Simulation summary

With DFT-r2SCAN, we obtain for an O atom (bonded to 2 Ga and 1 Zn; 2.90 Å from the defect) at an O vacancy holding one H (charge -1; as H on metal; the missing O was bonded to 2 In and 1 Zn; nearest metals Zn at 1.4 Å, Ga at 1.5 Å, In at 2.4 Å, Zn at 2.9 Å and Zn at 3.5 Å) in amorphous InGaZnO4 (cooled at 3 K/ps) (remark: not checked against measurements; a learned potential made the glass; metals trap two of the electrons, and in HSE06 such forms are almost never as stable as charge +1; without the cell's charged background, about 0.2 eV higher per unit of positive charge; with the core hole its sign may differ) an initial-state O 1s binding-energy shift (relative to its element's mean in the defect-free film) of -0.26 eV and an initial-state O 1s binding-energy shift (relative to the same atom without the defect) of -0.12 eV.
With DFT-r2SCAN, we obtain for an O atom (bonded to 4 In; 3.35 Å from the defect) at an O vacancy (charge 0; the missing O was bonded to 3 In and 1 Zn; nearest metals In at 1.8 Å, Zn at 2.4 Å, In at 2.6 Å, In at 2.7 Å and In at 3.0 Å) in indium zinc oxide (amorphous, 5 In per 1 Zn) (remark: not checked against measurements; a learned potential made the glass; it may ionize in a larger cell; with the core hole its sign may differ) an initial-state O 1s binding-energy shift (relative to its element's mean in the defect-free film) of 0.16 eV and an initial-state O 1s binding-energy shift (relative to the same atom without the defect) of -0.05 eV.
With DFT-r2SCAN, we obtain for an O atom (bonded to 1 In, 1 Ga and 1 Zn; to 2 In, 1 Ga and 1 Zn without the defect; 2.78 Å from the defect) at an O vacancy (charge +2; the missing O was bonded to 1 In and 3 Zn; nearest metals Zn at 1.8 Å, Zn at 2.7 Å, In at 3.1 Å, Zn at 3.5 Å and Ga at 3.6 Å) in amorphous phase of In-Ga-Zn-O with 2:1:2 cation stoichiometry (remark: not checked against measurements; a learned potential made the glass; includes a lasting rearrangement of the glass; without the cell's charged background, about 0.2 eV higher per unit of positive charge; with the core hole its sign may differ) an initial-state O 1s binding-energy shift (relative to its element's mean in the defect-free film) of -0.46 eV and an initial-state O 1s binding-energy shift (relative to the same atom without the defect) of -0.88 eV.
Calculations on an O atom (bonded to 3 In and 1 Zn; 3.89 Å from the defect) at an O vacancy holding one H (charge -1; as H on metal; the missing O was bonded to 1 In and 3 Zn; nearest metals Zn at 1.6 Å, Zn at 1.8 Å, In at 2.0 Å, Zn at 2.2 Å and Zn at 3.1 Å) in amorphous phase of In-Ga-Zn-O with 5:1:6 cation stoichiometry with DFT-r2SCAN (remark: not checked against measurements; a learned potential made the glass; it may ionize in a larger cell; metals trap two of the electrons, and in HSE06 such forms are almost never as stable as charge +1; without the cell's charged background, about 0.2 eV higher per unit of positive charge; with the core hole its sign may differ) yield an initial-state O 1s binding-energy shift (relative to its element's mean in the defect-free film) of -0.26 eV and an initial-state O 1s binding-energy shift (relative to the same atom without the defect) of -0.07 eV.
Calculations on an O atom (bonded to 4 In; 2.75 Å from the defect) at interstitial H (charge -1; as H on metal; nearest metals In at 2.0 Å, In at 2.0 Å, In at 2.8 Å, In at 2.9 Å and In at 3.0 Å) in amorphous In-Ga-Zn oxide (In:Ga:Zn = 3:1:1) with DFT-r2SCAN (remark: not checked against measurements; a learned potential made the glass; usually not the lowest form at this charge; includes a lasting rearrangement of the glass; without the cell's charged background, about 0.2 eV higher per unit of positive charge; with the core hole its sign may differ) yield an initial-state O 1s binding-energy shift (relative to its element's mean in the defect-free film) of 0.19 eV and an initial-state O 1s binding-energy shift (relative to the same atom without the defect) of 0.03 eV.
With DFT-r2SCAN, we obtain for an O atom (bonded to 1 In, 1 Ga and 1 Zn; 2.44 Å from the defect) at an O vacancy holding two H (charge +2; as one H on metal and a hydroxyl; the missing O was bonded to 1 In, 1 Ga and 1 Zn; nearest metals Ga at 2.1 Å, Zn at 2.5 Å, In at 2.7 Å, Zn at 3.3 Å and Ga at 3.5 Å) in amorphous phase of In-Ga-Zn-O with 1:3:6 cation stoichiometry (remark: not checked against measurements; a learned potential made the glass; without the cell's charged background, about 0.2 eV higher per unit of positive charge; with the core hole its sign may differ) an initial-state O 1s binding-energy shift (relative to its element's mean in the defect-free film) of -0.15 eV and an initial-state O 1s binding-energy shift (relative to the same atom without the defect) of 0.37 eV.
With DFT-r2SCAN, we obtain for an O atom (bonded to 3 Ga; 2.99 Å from the defect) at an O vacancy holding one H (charge +1; as H on metal; the missing O was bonded to 3 Ga; nearest metals Ga at 1.7 Å, Ga at 1.9 Å, Ga at 2.5 Å, Ga at 3.1 Å and Ga at 3.5 Å) in glassy Ga₂O₃ (remark: not checked against measurements; a learned potential made the glass; without the cell's charged background, about 0.2 eV higher per unit of positive charge; with the core hole its sign may differ) an initial-state O 1s binding-energy shift (relative to its element's mean in the defect-free film) of 0.26 eV and an initial-state O 1s binding-energy shift (relative to the same atom without the defect) of 0.16 eV.
With DFT-r2SCAN, we obtain for an O atom (bonded to 3 Ga; 2.95 Å from the defect) at an O vacancy (charge +2; the missing O was bonded to 2 Ga and 1 Zn; nearest metals Zn at 2.1 Å, Ga at 2.7 Å, Ga at 2.9 Å, Ga at 3.3 Å and Ga at 3.3 Å) in amorphous phase of In-Ga-Zn-O with 1:2:1 cation stoichiometry (remark: not checked against measurements; a learned potential made the glass; includes a lasting rearrangement of the glass; without the cell's charged background, about 0.2 eV higher per unit of positive charge; with the core hole its sign may differ) an initial-state O 1s binding-energy shift (relative to its element's mean in the defect-free film) of 0.78 eV and an initial-state O 1s binding-energy shift (relative to the same atom without the defect) of -0.05 eV.
Calculations on an O atom (bonded to 3 In; 3.84 Å from the defect) at an O vacancy (charge 0; the missing O was bonded to 3 In; nearest metals In at 1.6 Å, In at 2.0 Å, In at 2.2 Å, Ga at 3.0 Å and Zn at 3.2 Å) in amorphous phase of In-Ga-Zn-O with 4:2:3 cation stoichiometry with DFT-r2SCAN (remark: not checked against measurements; a learned potential made the glass; with the core hole its sign may differ) yield an initial-state O 1s binding-energy shift (relative to its element's mean in the defect-free film) of -0.32 eV and an initial-state O 1s binding-energy shift (relative to the same atom without the defect) of -0.07 eV.
With DFT-r2SCAN, we obtain for an O atom (bonded to 2 In and 1 Ga; 3.28 Å from the defect) at interstitial H (charge -1; as H on metal; nearest metals In at 1.8 Å, Ga at 2.7 Å, In at 2.8 Å, Ga at 2.9 Å and Ga at 3.1 Å) in indium gallium oxide (amorphous, 1 In per 1 Ga) (remark: not checked against measurements; a learned potential made the glass; usually not the lowest form at this charge; without the cell's charged background, about 0.2 eV higher per unit of positive charge; with the core hole its sign may differ) an initial-state O 1s binding-energy shift (relative to its element's mean in the defect-free film) of -0.06 eV and an initial-state O 1s binding-energy shift (relative to the same atom without the defect) of -0.06 eV.
Calculations on an O atom (bonded to 1 Ga and 2 Zn; 3.51 Å from the defect) at interstitial H (charge -1; as a hydroxyl; nearest metals Zn at 2.5 Å, Zn at 2.5 Å, Zn at 2.6 Å, Ga at 2.7 Å and In at 2.8 Å) in amorphous phase of In-Ga-Zn-O with 1:1:2 cation stoichiometry with DFT-r2SCAN (remark: not checked against measurements; a learned potential made the glass; metals trap two of the electrons, and in HSE06 such forms are almost never as stable as charge +1; includes a lasting rearrangement of the glass; without the cell's charged background, about 0.2 eV higher per unit of positive charge; with the core hole its sign may differ) yield an initial-state O 1s binding-energy shift (relative to its element's mean in the defect-free film) of -0.56 eV and an initial-state O 1s binding-energy shift (relative to the same atom without the defect) of -0.06 eV.
With DFT-r2SCAN, we obtain for an O atom (bonded to 2 In and 2 Zn; 2.74 Å from the defect) at an O vacancy holding one H (charge -1; as H on metal; the missing O was bonded to 1 In and 3 Zn; nearest metals In at 1.4 Å, Zn at 1.8 Å, Zn at 2.1 Å, Zn at 2.7 Å and Zn at 3.3 Å) in indium zinc oxide (amorphous, 1 In per 3 Zn) (remark: not checked against measurements; a learned potential made the glass; it may ionize in a larger cell; metals trap two of the electrons, and in HSE06 such forms are almost never as stable as charge +1; without the cell's charged background, about 0.2 eV higher per unit of positive charge; with the core hole its sign may differ) an initial-state O 1s binding-energy shift (relative to its element's mean in the defect-free film) of 0.16 eV and an initial-state O 1s binding-energy shift (relative to the same atom without the defect) of -0.01 eV.